{"compound": "the gas-phase reaction Te(OSiMe3)2 → Te(OSiMe3) + OSiMe3", "method": "a collision-limit estimate on r²SCAN-D4//PBE0-D3(BJ)", "remark": "not checked against measurements", "log10 of an upper bound on the high-pressure rate constant in s⁻¹ at 200 °C": -10.4, "log10 of an upper bound on the high-pressure rate constant in s⁻¹ at 300 °C": -5.0, "log10 of an upper bound on the high-pressure rate constant in s⁻¹ at 400 °C": -1.2}
{"compound": "orthorhombic titanium silicide TiSi", "space_group": "Pnma, #62", "system": "Si excess of 0.2 at.%", "method": "r²SCAN + transition-state theory with r²SCAN vibrations", "remark": "this method missed its lab check on diffusion in compounds; leaves out a mechanism that could be faster; a lower path may exist", "-d ln D/d(1/kBT) at 300 °C, D being the net-transport (not tracer) diffusivity of Ti along a [eV]": 3.51, "lg D of Ti parallel to a at 100 °C, mass-transport diffusivity rather than tracer diffusivity, D in cm² s⁻¹": -51.3, "lg D of Ti parallel to a at 300 °C, mass-transport diffusivity rather than tracer diffusivity, D in cm² s⁻¹": -34.8, "lg D of Ti parallel to a at 400 °C, mass-transport diffusivity rather than tracer diffusivity, D in cm² s⁻¹": -30.2, "Arrhenius prefactor of the a-axis net-transport (non-tracer) diffusivity of Ti [cm²/s]": 0.0001, "a-axis diffusion activation volume of Ti for net transport, not tracer diffusion [atomic volumes]": 1.37}
{"compound": "amorphous phase of In-Ga-Zn-O with 1:1:2 cation stoichiometry", "system": "O atom (bonded to 1 In, 1 Ga and 1 Zn; 2.83 Å from the defect) at interstitial H (charge -1; as a hydroxyl; nearest metals Ga at 2.5 Å, Zn at 2.8 Å, In at 2.9 Å, Ga at 3.0 Å and Zn at 3.3 Å)", "method": "r²SCAN", "remark": "such values missed their lab check; a learned potential made the glass; metals trap two of the electrons, and in HSE06 such forms are almost never as stable as charge +1; includes a lasting rearrangement of the glass", "¹⁷O quadrupole coupling C_Q (eQV_zz/h) [MHz]": 4.98, "electric-field-gradient (EFG) asymmetry η": 0.71}
{"compound": "fluorinated α-Al2O3(0001), with 15.3 bridging F per nm², after replacing 0.7 O per nm² by 2 F each", "system": "removal of one surface atom as AlF3(g), 1.37 nm² cell", "method": "HSE06//r²SCAN+rVV10", "remark": "not checked against measurements; a rebuilt layer, which a real surface needn't reach; an upper bound", "ΔE_removal at the most favorable site found, with any ligands drawn from the surface [eV]": 3.05}
{"compound": "F at the coincidence interface of Rh(111) with N-terminated WC-type TaN(0001)", "system": "substituting for Rh 1.0 Å from the interface plane, one solute atom per 1.00 nm², matched at 16:13 surface cells, rotated by 13.9°, TaN strained by 1.5% and 1.5%", "method": "r²SCAN", "remark": "not checked against measurements; an idealized interface, with no sites tried inside the TaN", "segregation energy relative to a substitutional site in bulk Rh (negative = favorable segregation) [eV]": -1.43}
{"compound": "amorphous phase of In-Ga-Zn-O with 2:2:1 cation stoichiometry", "system": "O atom (bonded to 2 In, 1 Ga and 1 Zn at 2.05 to 2.24 Å), no defects, quench #2", "method": "LAK on r²SCAN geometries", "remark": "such values missed their lab check; a learned potential made the glass", "¹⁷O quadrupole coupling C_Q (eQV_zz/h) [MHz]": -2.97}
{"compound": "rutile SnO2", "space_group": "P42/mnm", "system": "vacancy of Sn, charge -2, spin 1, about Ci symmetry, nucleus: Sn with 6 O at 2.02 to 2.08 Å, 2.07 Å from the atom with the most spin, mean of 2 alike", "method": "HSE06", "remark": "this charge is never the stable one", "∫(ρ↑ − ρ↓) dV over the atom's Voronoi cell [electrons]": -0.007, "s-orbital spin population in the atom's PAW sphere [electrons]": -0.005, "PAW-sphere p spin population of the atom [electrons]": -0.008, "f-electron spin density integrated over the atomic PAW sphere [electrons]": 0.003}
{"compound": "wurtzite GaN", "space_group": "P63mc", "system": "vacancy of Ga next to a vacancy of N, net spin 0 μB at charge 0 and 1 μB at charge -1", "method": "HISS", "remark": "a lower electronic state was found; such barriers missed their lab check, and real ones can be far lower", "Marcus electron-capture barrier, q = 0 [eV]": 0.00, "Eb (Marcus), hole capture, q = -1 [eV]": 0.00}